Simulation summary

Q: What does PBE0-D4//rev-vdW-DF2 give for gaseous Zr2(thd)2(OiPr)6 in the saturated vapor over solid Zr2(thd)2(OiPr)6 (molecular crystal, space group P-1, 1 formula unit per primitive cell, disorder removed by choosing one ordered configuration) (remark: the same calculation in rev-vdW-DF2 missed its lab check on differences between like compounds; melting and decomposition are ignored; this method overstates metal-organics' vapor pressures, on average over tenfold; a very soft mode may overstate the entropy and pressure)?
A: The vapour-phase mole fraction at the temperature where the vapour pressure reaches 1 Torr is 0.37.

Task: estimate the r²SCAN+rVV10//rev-vdW-DF2 result for gaseous ZnC7H14O in the saturated vapor over solid Zn4(C5H9O)4(Et)4 (C5H9O has SMILES [O-]CC1CCC1) (molecular crystal, space group I41/a, Z = 2 in the primitive cell) (remark: the same calculation in rev-vdW-DF2 missed its lab check on differences between like compounds; melting and decomposition are ignored).
Answer: vapour-phase mole fraction at the temperature where the vapour pressure reaches 1 Torr 0.0071